Simulation summary

1. Ru2NiAl2 (I4mm), -2.4% uniaxial strain along [001]: PET-OMat-S (machine-learned potential) ΔE vs. the undeformed cell 3.498 meV atom⁻¹, uniaxial stress (+ tensile, − compressive) -3.560 GPa
2. PbMg₂Se₂Te (Immm, orthorhombic), +2.25% strain along [001], no Poisson relaxation: MACE-MPA-0 (machine-learned potential) ΔE vs. the undeformed cell 3.534 meV atom⁻¹, uniaxial stress (+ tensile, − compressive) 1.870 GPa
3. Nb3Au (Pm-3n), +1.5% biaxial strain in the (111) plane: MACE-MPA-0 (machine-learned potential) ΔE vs. the undeformed cell 5.450 meV atom⁻¹, mean biaxial stress (tension positive) 3.234 GPa
4. Mg₂CdZnO₄ (P3m1, trigonal), -1.2% (0001) biaxial strain: PET-MAD-S 1.6 (machine-learned potential) ΔE vs. the undeformed cell 1.981 meV atom⁻¹, mean biaxial stress (tension positive) -2.098 GPa
5. Sc5AgS8 (F-43m), -0.5% biaxial strain in the (111) plane: r²SCAN ΔE vs. the undeformed cell 0.454 meV atom⁻¹, mean biaxial stress (tension positive) -0.588 GPa
6. W₂SO₅ (P4mm, tetragonal), strained +1.2% in shear between [001] and [110]: PET-OMat-S (machine-learned potential) ΔE vs. the undeformed cell 0.067 meV atom⁻¹, tangential stress 0.096 GPa
7. RbCuWO₄ (I4̄, tetragonal), +3% (001) biaxial strain: PBEsol ΔE vs. the undeformed cell 3.740 meV atom⁻¹, mean biaxial stress (tension positive) 1.245 GPa
8. CsPtF6 (R-3m), -3% uniaxial strain along [1-100], other dimensions held: PET-MAD-S 1.6 (machine-learned potential) ΔE vs. the undeformed cell 2.117 meV atom⁻¹, uniaxial stress (+ tensile, − compressive) -1.309 GPa
9. U₂Ni₃Al (P6₃/mmc, hexagonal), under uniaxial strain of +1.6% in the [112̄0] direction: r²SCAN (remark: doubtful) ΔE vs. the undeformed cell 1.747 meV atom⁻¹, uniaxial stress (+ tensile, − compressive) 2.237 GPa
10. Mg₂ZnO₃ (I4/mmm, tetragonal), +1% (100) biaxial strain, out-of-plane dimension fixed: MACE-MPA-0 (machine-learned potential) ΔE vs. the undeformed cell 2.308 meV atom⁻¹, mean biaxial stress (tension positive) 3.672 GPa
11. D019 WIr₃, +1.6% (112̄0) biaxial strain: MACE-MPA-0 (machine-learned potential) ΔE vs. the undeformed cell 18.79 meV atom⁻¹, mean biaxial stress (tension positive) 12.47 GPa
12. BaSrPdAg₃Ga₄ (I2₁2₁2₁, orthorhombic), under uniaxial strain of +3% in the [001] direction: PET-MAD-S 1.6 (machine-learned potential) ΔE vs. the undeformed cell 2.480 meV atom⁻¹, uniaxial stress (+ tensile, − compressive) 1.135 GPa
13. VCrMnGe (F4̄3m, cubic), under uniaxial strain of -2.4% in the [110] direction: PET-OMat-S (machine-learned potential) ΔE vs. the undeformed cell 5.733 meV atom⁻¹, uniaxial stress (+ tensile, − compressive) -5.986 GPa
14. stannite-type Cu₂HgSiTe₄, under uniaxial strain of -1% in the [100] direction: PET-MAD-S 1.6 (machine-learned potential) ΔE vs. the undeformed cell 0.349 meV atom⁻¹, uniaxial stress (+ tensile, − compressive) -0.382 GPa
15. CaAgSb (Pnma), +1.5% biaxial strain in the (001) plane: optB88-vdW ΔE vs. the undeformed cell 2.828 meV atom⁻¹, mean biaxial stress (tension positive) 1.189 GPa
16. LaFe4Al8 (I4/mmm), -2.25% biaxial strain in the (001) plane, other dimensions held: SevenNet-l3i5 (machine-learned potential) ΔE vs. the undeformed cell 13.83 meV atom⁻¹, mean biaxial stress (tension positive) -6.772 GPa
17. Ir₃Co (I4/mmm, tetragonal), under uniaxial strain of +1% in the [001] direction: LDA (remark: doubtful) ΔE vs. the undeformed cell 1.894 meV atom⁻¹, uniaxial stress (+ tensile, − compressive) 4.629 GPa
18. MnFe₃Ni₁₂ (P4/mmm, tetragonal), +1% strain along [110], no Poisson relaxation: CHGNet 0.3.0 (machine-learned potential) ΔE vs. the undeformed cell 0.655 meV atom⁻¹, uniaxial stress (+ tensile, − compressive) 1.881 GPa
19. V₄Co₅Sb₅ (I4̄, tetragonal), +2% (100) biaxial strain, out-of-plane dimension fixed: PET-OMat-S (machine-learned potential) ΔE vs. the undeformed cell 11.64 meV atom⁻¹, mean biaxial stress (tension positive) 5.147 GPa
20. Sc₃Ga₂Al₂N₇ (R3m, rhombohedral), +2.4% strain along [112̄0], no Poisson relaxation: PET-OMat-S+D3(BJ) (machine-learned potential) ΔE vs. the undeformed cell 7.534 meV atom⁻¹, uniaxial stress (+ tensile, − compressive) 9.922 GPa
21. SrCu2O3 (Pmmn), +1.6% biaxial strain in the (010) plane, other dimensions held: PET-MAD-S 1.6 (machine-learned potential) ΔE vs. the undeformed cell 4.457 meV atom⁻¹, mean biaxial stress (tension positive) 3.263 GPa
22. In₃Al₂N₂P₃ (R3m, rhombohedral), -2% (0001) biaxial strain: PET-MAD-S 1.6 (machine-learned potential) ΔE vs. the undeformed cell 9.803 meV atom⁻¹, mean biaxial stress (tension positive) -4.114 GPa
23. rock-salt NbC (Fm3̄m, cubic), strained +2.25% in shear between [110] and [001]: WC ΔE vs. the undeformed cell 2.958 meV atom⁻¹, tangential stress 3.932 GPa
24. Ti₂Fe₂Rh₂GaAl (P4̄m2, tetragonal), strained +2.25% in shear between [100] and [001]: PBEsol ΔE vs. the undeformed cell 2.455 meV atom⁻¹, tangential stress 2.725 GPa